Q: What does Boltzmann equation in PET-MAD, on a structure that the potential relaxed and DFT didn't give for K2 Li1 Na1 Si4 (space group P21/c) (temperature: 300)?
A: The coherence fraction κ_C/κ_L at 300 K (MLIP, BTE) is 30.00 %, the fraction of the scattering of heat-carrying phonons arising from four-phonon (4ph) processes at 300 K in a Boltzmann transport calculation with a machine learning interatomic potential (MLIP) is 9.0 %, the thermal-conductivity-weighted median phonon mean free path at 300 K from the BTE with a machine-learning interatomic potential is 10.1 nm, the a-axis lattice thermal conductivity at 300 K (BTE, machine-learned potential) is 0.66 W m⁻¹ K⁻¹, the MLIP-based phonon thermal conductivity in the b direction at 300 K from Boltzmann transport theory is 0.81 W m⁻¹ K⁻¹ and the phonon thermal conductivity along the c axis at 300 K from the BTE with an ML potential is 0.81 W m⁻¹ K⁻¹.

Q: What does r2SCAN give for Li3 Mg3 P1 Pd3 Si2 (space group Imm2)?
A: The net spin moment is 0.0 μ_B/atom.